According to PBE0-D3(BJ)//ωB97X-D3(BJ), the gas-phase dissociative ionization e⁻ + CrO2(OH)(OiPr) → CrO2(OiPr) + OH⁺ + 2 e⁻ (remark: not checked against measurements; the double hybrid and the other functionals disagree) has a 0 K thermochemical limit for the reaction of 16.26 eV.
At the PBE0-D3(BJ)//ωB97X-D3(BJ) level, the gas-phase dissociative electron attachment e⁻ + SeH(NHtBu) → SeH + NHtBu⁻ (remark: not checked against measurements) shows a 0 K thermochemical limit for the reaction of 1.59 eV.
According to CCSD(T)//ωB97X-D3(BJ), the gas-phase ion-pair formation e⁻ + BCl3(PMe3) → BCl3⁻ + PMe3⁺ + e⁻ (remark: not checked against measurements) has a 0 K thermochemical limit for the reaction of 8.62 eV.
According to B2GP-PLYP-D3(BJ)//ωB97X-D3(BJ), the gas-phase ion-pair formation e⁻ + BCl2(NiPr2) → BCl(NiPr2)⁺ + Cl⁻ + e⁻ (remark: not checked against measurements) has a 0 K thermochemical limit for the reaction of 7.33 eV.